{"compound": "orthorhombic ZnSnN2", "space_group": "Pna21", "method": "HSE06+D3", "calculated band gap [eV]": 1.50}
{"compound": "monoclinic Au1 Cs1 Se1 Te2", "space_group": "C2/c", "method": "G₀W₀@r²SCAN (with r²SCAN's spin-orbit coupling added)", "calculated least direct gap by G0W0 with spin-orbit coupling [eV]": 1.48, "calculated excess of the least direct gap over the band gap by G0W0 with spin-orbit coupling [eV]": 0.07}
{"compound": "monoclinic Ir3 Ru2", "space_group": "C2/c", "system": "(20-1) facet", "method": "RPBE", "remark": "on (20−1), next to Ir and Ru", "barrier to splitting adsorbed N2 in RPBE [eV]": 2.50, "barrier to splitting gaseous N2 in RPBE [eV]": 2.15, "energy of N2's fragments side by side in RPBE [eV]": 0.89, "transition-state energy for splitting N2 in RPBE [eV]": 2.151}
{"compound": "tetragonal ordered Ta0.5Nb0.5O2", "space_group": "I41", "method": "r²SCAN", "bulk modulus [GPa]": 207}
{"compound": "rhombohedral As1 Bi1 Se2 Te1", "space_group": "R3m", "method": "r²SCAN+rVV10", "Debye mean of the sound speeds [km/s]": 1.92, "highest sound speed in any direction [km/s]": 3.81, "lowest sound speed in any direction [km/s]": 1.45, "acoustic impedance of a polycrystal [MRayl]": 21.0, "least lattice thermal conductivity at 300 K by Cahill's model [W/(m K)]": 0.40}
{"compound": "monoclinic Hf8 N2 O1", "space_group": "C2/m", "system": "(11-1) facet", "method": "r²SCAN+rVV10", "work function [eV]": 3.54}
{"compound": "rhombohedral Cu3 Tb1 Te3", "space_group": "R-3", "method": "r²SCAN+rVV10", "energy of formation [eV/atom]": -0.60}
{"compound": "monoclinic Br2 Nb1 S2", "space_group": "C2/m", "system": "(11-2) facet", "method": "r²SCAN+rVV10", "surface energy [J/m2]": 0.26}